crystal  space group  theory  remark  calculated band gap [eV]
AlSiCN  #156  GW (G₀W₀@r²SCAN)  -  4.9
ordered InTe0.5Se0.5  #160  HSE  -  0.8
CsGa4O(OH)3F8  #6  HSE  -  5.5
ordered NiGe0.5Si0.5  #31  r²SCAN  -  0.0
KPb14RuO16  #99  r²SCAN+rVV10  -  1.6
TlHoTe2  #166  HSE  4f levels left out  1.0
K2BeSiS4  #5  HSE  -  4.3
GdAs31Te16Se32  #8  HSE  -  1.0
Hg2CdZnSe4  #121  HSE  -  0.7
Zn16ReP7N24  P1  r²SCANh  -  1.8
BaSr3Ga2Nb2O12  P42/mcm  HSE  -  4.8
SiTe2  #82  r²SCAN  -  1.6